| compound | space group | system | theory | remark | E_surf [J/m2] | observed |
|---|---|---|---|---|---|---|
| θ-Al2O3 | C2/m | (100) surface, 11.6 Å film | MACE-MPA-0+D3(BJ) (machine-learned potential) | - | 0.97 | Al2O3 (phase not stated): mean surface energy = 0.905 J/m² (face) |
| tetragonal Pd1 Rh1 | #123 | (110)-oriented surface, 5.8 Å film | GGA-PBE | doubtful: it includes the strain energy of another functional's geometry | 1.97 | - |
| R-Nb2O5 | C2/m | (100) surface, 12.9 Å film | MACE-MPA-0 (machine-learned potential) | - | 0.71 | - |
| monoclinic Pd1 Pt1 Te4 | #14 | (001)-oriented surface, 13.3 Å film | WC | doubtful: it includes the strain energy of another functional's geometry | 0.51 | - |
| rhombohedral F6 Pd1 Pt1 | #148 | (11-20)-oriented surface, 10.5 Å film | r²SCAN | doubtful: it includes the strain energy of another functional's geometry | 0.52 | - |
| trigonal In3 Pd2 | #164 | (0001)-oriented surface, 16.9 Å film | GGA-PBE | - | 0.86 | - |
| MnFePtGa | F-43m | (110) surface, 4.2 Å film | GGA-PBE | - | 1.53 | - |
| monoclinic Al3 As5 Ga2 | #8 | (11-20)-oriented surface, 8.0 Å film | r²SCAN | - | 0.80 | - |
| L10 NiCu | - | (110)-oriented surface, 10.5 Å film | GGA-PBEsol | - | 2.25 | - |
| HfWVC3 | P3m1 | (11-20) surface, 7.8 Å film | PET-OMAD-S (machine-learned potential) | - | 3.14 | - |
| monoclinic Al2 Co1 Ru1 | #4 | (100)-oriented surface, 9.3 Å film | GGA-PBE | doubtful: it includes the strain energy of another functional's geometry | 2.66 | - |
| orthorhombic Al1 Ga1 Sb2 | #26 | (010)-oriented surface, 7.6 Å film | SevenNet-0 (machine-learned potential) | - | 0.41 | - |
| rhombohedral Mg1 S1 Se1 Sn1 | #160 | (11-20)-oriented surface, 3.9 Å film | LDA | - | 0.33 | - |
| ZB InP | - | (110)-oriented surface, 6.2 Å film | PET-OMat-S (machine-learned potential) | - | 0.62 | surface energy = 0.86 J/m² ((110) face, fracture surface energy) |
| Ni2Si | Pnma | (100) surface, 9.8 Å film | revPBE | doubtful: it includes the strain energy of another functional's geometry | 1.80 | - |
| Ga2Al3 | C2/m | (010) surface, 10.3 Å film | r²SCAN | doubtful: it includes the strain energy of another functional's geometry | 0.86 | - |
| tetragonal Ge1 La1 Ni2 Si1 | #107 | (110)-oriented surface, 8.2 Å film | GGA-PBEsol | - | 1.50 | - |
| WMoO5 | Amm2 | (010) surface, 5.6 Å film | r²SCAN | doubtful: it includes the strain energy of another functional's geometry | 0.83 | - |
| orthorhombic Bi1 Na1 S2 | #43 | (100)-oriented surface, 10.2 Å film | GGA-PBE | - | 0.48 | - |
| hexagonal Li2 Mg1 Pb1 | #194 | (0001)-oriented surface, 13.0 Å film | PET-OMat-S (machine-learned potential) | - | 0.28 | - |
| trigonal Ga1 In1 N2 | #156 | (11-20)-oriented surface, 10.1 Å film | AM05 | doubtful: it includes the strain energy of another functional's geometry | 1.25 | - |
| orthorhombic Ge1 Ni2 Si1 | #26 | (010)-oriented surface, 11.5 Å film | GGA-PBE | - | 1.89 | - |
| TiO2-II | - | (100)-oriented surface, 4.5 Å film | LDA | - | 1.57 | TiO2 (rutile, P42/mnm): mean surface energy = 2.2 J/m² (anhydrous surface) |
| Zr2CN | C2/m | (010) surface, 6.6 Å film | GGA-PBE | - | 2.92 | - |
| Mg2ZnO3 | Immm | (010) surface, 8.6 Å film | PBE+D3(BJ) | doubtful: it includes the strain energy of another functional's geometry | 1.27 | - |
| CrB-type ScSi | #63 | (001)-oriented surface, 9.1 Å film | GGA-PBE | doubtful: it includes the strain energy of another functional's geometry | 1.36 | - |
| hexagonal Rb3As | - | (0001)-oriented surface, 21.8 Å film | r²SCAN | - | 0.20 | - |
| rhombohedral In1 Nb1 Si2 | #160 | (11-20)-oriented surface, 6.9 Å film | GGA-PBEsol | - | 1.13 | - |
| orthorhombic Ge1 O4 Si1 | #65 | (010)-oriented surface, 12.3 Å film | MACE-MPA-0 (machine-learned potential) | - | 0.96 | - |
| NaTl-type LiZn | #227 | (111)-oriented surface, 14.2 Å film | r²SCAN | doubtful: it includes the strain energy of another functional's geometry | 0.73 | - |
| Ga4AlN3P2 | R3m | (11-20) surface, 5.1 Å film | r²SCAN | doubtful: it includes the strain energy of another functional's geometry | 0.91 | - |
| wurtzite CdTe | #186 | (10-10)-oriented surface, 4.0 Å film | GGA-PBE | - | 0.16 | - |